Computed values

| Compound | Space group | Method | E_form [eV atom⁻¹] |
|---|---|---|---|
| Ca2MgSe3 | #164 | LDA | -1.91 |